{"compound": "gallium arsenide", "system": "(Be(Ga) + Se(As)) complex, 0 charge state, C_3v configuration", "method": "PBEsol at r2SCAN's lattice", "mean bond length d_Be–As from the defect Be to its 3 nearest As atoms (64-atom host supercell, 1×1×1 k-mesh) [Å]": 2.276}